Calculated properties

thermal ALD cycle Ni(CH2CHCH2)2/purge/1,3-cyclohexadiene/purge for Ni growth on Ni(111), doses: 10 Pa for 2 s then 100 Pa for 10 s, with 5 s purges, chd: 1,3-cyclohexadiene / a mean-field microkinetic model on RPBE//rev-vdW-DF2 (worse than guessing on published processes) (remark: this model missed its lab check; the model has no sink for the precursor's carbon, so any that stays limits growth; no growth of Ni; that may be false, as this functional puts deposition too far uphill) / net growth per cycle of nickel at a deposition temperature of 100 °C: 0.00 atoms/nm² / net growth per cycle of nickel at a deposition temperature of 400 °C: 0.043 atoms/nm²
thermal ALD of NiSi on Ni/Si-terminated NiSi(010) (axes b < a < c) from Ni(CH2CHCH2)Cp, then SiCl4, then H2, doses: 10 Pa for 2 s then 100 Pa for 10 s then 100 Pa for 10 s, with 5 s purges / a mean-field microkinetic model on RPBE//rev-vdW-DF2 (worse than guessing on published processes) (remark: this model missed its lab check; growth from the precursor alone may be false; the precursor already loosens a ligand as it lands; the model has no sink for the precursor's carbon, so any that stays limits growth; saturation is unsure, as dense layers rebuild the surface; self-limited growth, off the film's composition) / net growth per cycle of nickel at a deposition temperature of 300 °C: 3.4 atoms/nm² / net growth per cycle of silicon at a deposition temperature of 300 °C: 0.00 atoms/nm²